According to harmonic transition-state theory on rev-vdW-DF2, the reaction MoH2Cp2* → MoH2(cyclo[CCHCHCHCH])(Cp)* + H* on Mo(110) precovered with 6.8 O per nm² (in-plane cell area 1.75 nm²) (remark: this method missed its lab check on clean surfaces' barriers; an adsorbate's ring lies on the surface, and has nearly left its metal; may be too fast, as any rise to the separated fragments isn't counted) has a log10 of the forward rate constant in s⁻¹ at 200 °C of 1.2, a log10 of the forward rate constant in s⁻¹ at 300 °C of 3.4 and a log10 of the forward rate constant in s⁻¹ at 400 °C of 4.8.
According to harmonic transition-state theory on RPBE//rev-vdW-DF2, cyclo[CCCH₂CH₂CCHCH₂CH](ads) + O(ads) → cyclo[CCCH₂CH₂CCCH₂CH](ads) + OH(ads) on Ir(100) has a log10 of the forward rate constant in s⁻¹ at 200 °C, per site at unit coverages of 0.8, a log10 of the forward rate constant in s⁻¹ at 300 °C, per site at unit coverages of 3.0, a log10 of the forward rate constant in s⁻¹ at 400 °C, per site at unit coverages of 4.6 and a base-10 logarithm of the per-site reverse rate constant in s⁻¹ at 300 °C and unit coverages of -2.0.
At the harmonic transition-state theory on optB88-vdW//rev-vdW-DF2 level, the surface reaction CHCCHCHCC(ads) + O(ads) → CCCHCHCC(ads) + OH(ads) on Rh(100) (remark: the same calculation in rev-vdW-DF2 missed its lab check on barriers) shows a log10 of the forward rate constant in s⁻¹ at 200 °C, per site at unit coverages of -0.6, a log10 of the forward rate constant in s⁻¹ at 300 °C, per site at unit coverages of 1.7, a log10 of the forward rate constant in s⁻¹ at 400 °C, per site at unit coverages of 3.4 and a base-10 logarithm of the per-site reverse rate constant in s⁻¹ at 300 °C and unit coverages of 2.8.
At the harmonic transition-state theory on rev-vdW-DF2 level, loss of one H atom from adsorbed Ni(CH₂CHCH₂)₂ to the surface, forming Ni(CH₂CHCH₂)(CH₂CHCH)* and H*, on Al-terminated NiAl(100) (remark: this method missed its lab check on barriers) shows a log10 of the forward rate constant in s⁻¹ at 200 °C of 6.8, a log10 of the forward rate constant in s⁻¹ at 300 °C of 7.9, a log10 of the forward rate constant in s⁻¹ at 400 °C of 8.8, a base-10 logarithm of the per-site reverse rate constant in s⁻¹ at 300 °C and unit coverages of 0.3 and a log10 of the reactive sticking coefficient at 300 °C of 0.0.
At the harmonic transition-state theory on RPBE//rev-vdW-DF2 level, the reaction NiCp(NO)* → Ni(Cp)* + NO* on Ni-terminated δ-Ni2Si(100) (axes b < a < c) precovered with 7.6 H per nm² (in-plane cell area 1.05 nm²) (remark: the layer rearranges into a higher form than its reference, and a lower one may exist; may be too fast, as any rise to the separated fragments isn't counted) shows a log10 of the forward rate constant in s⁻¹ at 200 °C of 7.5, a log10 of the forward rate constant in s⁻¹ at 300 °C of 8.5, a log10 of the forward rate constant in s⁻¹ at 400 °C of 9.2 and a log10 of the reactive sticking probability at 300 °C, assuming no blocking by the layer of -2.2.
At the harmonic transition-state theory on r2SCAN+rVV10//rev-vdW-DF2 level, the reaction cyclo[CH(SiCl3)CHCHCHCH]* → cyclo[CH(SiCl2)CHCHCHCH]* + Cl* on Mo/Si-terminated tetragonal MoSi2(110) (remark: the same calculation in rev-vdW-DF2 missed its lab check on barriers; the barrier may be far too high, as the path may not begin at the reactant's lowest pose; DFT didn't follow the whole path; the saddle is mainly another motion than the bond's breaking) shows a log10 of the forward rate constant in s⁻¹ at 200 °C of 5.1, a log10 of the forward rate constant in s⁻¹ at 300 °C of 6.3, a log10 of the forward rate constant in s⁻¹ at 400 °C of 7.2, a base-10 logarithm of the per-site reverse rate constant in s⁻¹ at 300 °C and unit coverages of -5.8 and a log10 of the reactive sticking coefficient at 300 °C of 0.0.
According to harmonic transition-state theory on rev-vdW-DF2, the decomposition of surface-bound HCOOH to surface-bound CHOH and O on Ru(0001) with 2.0 coadsorbed CH₂CHCHCH₂ per nm² (in-plane cell area 1.02 nm²) (remark: this method missed its lab check on clean surfaces' barriers) has a log10 of the forward rate constant in s⁻¹ at 200 °C of 4.1, a log10 of the forward rate constant in s⁻¹ at 300 °C of 5.6 and a log10 of the forward rate constant in s⁻¹ at 400 °C of 6.6.
According to harmonic transition-state theory on RPBE//rev-vdW-DF2, the surface reaction SiH₂Cl₂* → SiH₂Cl* + Cl* over Si-terminated TaSi₂(101̄2) with a preadsorbed Cl density of 9.2 per nm² (in-plane cell area 1.53 nm²) (remark: the surface itself rearranges; the layer rearranges into a lower form than its reference; it may split as it lands; the layer has a lower arrangement that the search missed; counts from the reactant's rearranged layer; the top may be too high, as its layer is in a higher form than the reactant's; may include a further rebuilding of the surface; the layer is metastable; only an estimate, as no saddle converged; the reactant is unbound in this method, so this means little) has a log10 of the forward rate constant in s⁻¹ at 200 °C of -32.1, a log10 of the forward rate constant in s⁻¹ at 300 °C of -24.8 and a log10 of the forward rate constant in s⁻¹ at 400 °C of -19.6.
According to harmonic transition-state theory on rev-vdW-DF2, the elementary step *CH₃CH(CH)O → *CH₃CHCH + *O on the Si/Ti-terminated (131) facet of TiSi₂ (C54 structure, a < b < c) (remark: this method missed its lab check on barriers) has a log10 of the forward rate constant in s⁻¹ at 200 °C of 6.3, a log10 of the forward rate constant in s⁻¹ at 300 °C of 7.6, a log10 of the forward rate constant in s⁻¹ at 400 °C of 8.4 and a base-10 logarithm of the per-site reverse rate constant in s⁻¹ at 300 °C and unit coverages of -5.0.
According to harmonic transition-state theory on rev-vdW-DF2, the reaction CH3N* → CH2N* + H* on Al-terminated D023-ZrAl3(110) (remark: this method missed its lab check on barriers) has a log10 of the forward rate constant in s⁻¹ at 200 °C of 3.2, a log10 of the forward rate constant in s⁻¹ at 300 °C of 4.9, a log10 of the forward rate constant in s⁻¹ at 400 °C of 6.1 and a base-10 logarithm of the per-site reverse rate constant in s⁻¹ at 300 °C and unit coverages of 5.9.
According to harmonic transition-state theory on r2SCAN+rVV10//rev-vdW-DF2, the reaction Al(C2H5)(dmap)* → Al(dmap)* + C2H5* on Al-terminated Ni2Al3(10-11) (dmap: 1-dimethylamino-2-propoxide) (remark: the same calculation in rev-vdW-DF2 missed its lab check on barriers) has a log10 of the forward rate constant in s⁻¹ at 200 °C of 3.8, a log10 of the forward rate constant in s⁻¹ at 300 °C of 5.3, a log10 of the forward rate constant in s⁻¹ at 400 °C of 6.4 and a base-10 logarithm of the per-site reverse rate constant in s⁻¹ at 300 °C and unit coverages of 4.2.
According to harmonic transition-state theory on r2SCAN+rVV10//rev-vdW-DF2, the Al(C₂H₅)I₂* → Al(C₂H₅)I* + I* step on the (101) face of Al/Cu-terminated θ-CuAl₂ (remark: the same calculation in rev-vdW-DF2 missed its lab check on barriers) has a log10 of the forward rate constant in s⁻¹ at 200 °C of 12.4, a log10 of the forward rate constant in s⁻¹ at 300 °C of 12.4, a log10 of the forward rate constant in s⁻¹ at 400 °C of 12.4, a base-10 logarithm of the per-site reverse rate constant in s⁻¹ at 300 °C and unit coverages of 11.4 and a log10 of the reactive sticking coefficient at 300 °C of 0.0.